* tetragonal zirconium tungsten nitride (Zr4WN4) (space group #87), (310) surface: r2SCAN meta-GGA surface energy per unit area 1.7 J/m^2
* La3S4 (space group I-43d): r2SCAN meta-GGA shear modulus G 26 GPa, elastic modulus 71 GPa
* MnP-type NiSi, wavelength: 633, thickness: 10: r2SCAN, for the best-conducting or the mean polarisation (remark: above a zero of ε1 at 1.29 eV that is too damped to count) lowest plasmon energy for the electric field along the most conductive direction or averaged over directions 20.93 eV
* hexagonal barium gadolinium zinc germanide (BaGdZn2Ge2) (space group #194): r2SCAN meta-GGA crystallographic density D_x 6.59 g/cm^3, formation energy with respect to competing phases 8 meV/atom, cohesive energy of the solid 3.45 eV atom⁻¹, DOS at E_F 0.24 per eV per atom
* Cu2NiO3 (space group Pmmn): Boltzmann equation in r2SCAN+U off-diagonal share of the phonon thermal conductivity at 300 K in an r2SCAN+U BTE calculation 1.78 %, average frequency-normalised phonon broadening at 300 K at the r2SCAN+U level 1.5 %
* monoclinic RbYAs4O12 (space group #15): r2SCAN+rVV10 net spin moment 0.0 μB/atom
* Ba2TaS4 (space group I4/mmm), (110) surface: r2SCAN+rVV10 surface energy per unit area 0.7 J/m^2
* rhombohedral Fe-Co compound Fe5Co2 (space group #166): r2SCAN, from the optical spectrum ω_p,intra 6.27 eV